formula  symmetry  case  method  remark  substitution energy [eV]
In4Ga2Te3Se3  Cm  arsenic substitutional on tellurium (AsTe) (next to 2 Ga and 1 In), 1-in-9 replacement  rVV10  -  0.80
Ti2Ag  I4/mmm  Pd substituting for Ag, 1 in 9  r2SCAN  -  -1.11
SrLaAs2O8  I-4  tin substitutional on arsenic (SnAs) (site 1 of 2), 1-in-4 replacement  r2SCAN  -  2.62
hcp Ti  -  substitutional iridium dopant (IrTi), 1-in-36 replacement  PBEsol  -  -1.11
Ta2Co  I4/mcm  gallium substitutional on tantalum (GaTa), 1-in-16 replacement  SOGGA  doubtful: it includes the strain energy of another functional's geometry  0.38
MgNiP  P63/mmc  boron substitutional on phosphorus (BP), 1-in-8 replacement  r2SCAN  doubtful  2.06
YPd6Ga4  P-6m2  cadmium substitutional on gallium (CdGa) (9-fold site), 1-in-12 replacement  r2SCAN+SOC  doubtful: it includes the strain energy of another functional's geometry  1.44
La2ZnGe  Fm-3m  K substituting for La, 1 in 16  PBEsol  -  1.53
gamma-Li3PS4  -  bromine substitutional on sulfur (BrS) (site 2 of 3), 1-in-16 replacement  HSE06  -  0.58
Mn3CoAl4  P4/mmm  cadmium substitutional on aluminum (CdAl) (12-fold site), 1-in-16 replacement  PET-OMat-S (machine-learned potential)  -  1.66
Hf6InN  R-3  arsenic substitutional on nitrogen (AsN), 1-in-4 replacement  LDA  doubtful: it includes the strain energy of another functional's geometry  4.53
NaCl-type InAs  -  tungsten substitutional on indium (WIn), 1-in-16 replacement  r2SCAN+D3(BJ)-ATM  doubtful: it includes the strain energy of another functional's geometry  1.30
Cu2ZnSnSSe3  P1  lead substitutional on tin (PbSn), 1-in-4 replacement  MACE-MPA-0+D3(BJ) (machine-learned potential)  -  0.78
Zr5BN4  I4/m  tantalum substitutional on zirconium (TaZr) (next to 1 B and 5 N), 1-in-15 replacement  optB88-vdW  doubtful: it includes the strain energy of another functional's geometry  1.36
Nb5Te4  I4/m  boron substitutional on tellurium (BTe), 1-in-12 replacement  PET-OMAD-S (machine-learned potential)  -  1.00
ZrAg5  C2/m  lithium substitutional on silver (LiAg) (next to 12 Ag), 1-in-30 replacement  PBEsol  -  -0.67
1T-TiS2  -  vanadium substitutional on titanium, 1-in-9 replacement  rVV10  -  1.63
stannite Cu2CdSnS4  I-42m  molybdenum substitutional on tin (MoSn), 1-in-5 replacement  PBEsol  -  0.76
Zn2Ga  I4/mmm  indium substitutional on gallium (InGa), 1-in-9 replacement  optPBE-vdW  doubtful: it includes the strain energy of another functional's geometry  0.26
LaAu2Zn2  I4/mmm  In substituting for Zn, 1 in 10  PBEsol  -  -0.07
ZrPdAl5  P4/mmm  Ni substituting for Pd, 1 in 4  HSE06  -  0.48
NbV2  Fd-3m  W substituting for Nb, 1 in 8  rSCAN  doubtful: it includes the strain energy of another functional's geometry  -0.08
Pd4Ni2Ge2Si  Amm2  gold substitutional on palladium (AuPd) (site 1 of 3), 1-in-16 replacement  r2SCAN  -  1.00
β-MoSi2  P6222  oxygen substitutional on silicon (OSi), 1-in-18 replacement  HSE06  doubtful: it includes the strain energy of another functional's geometry  1.90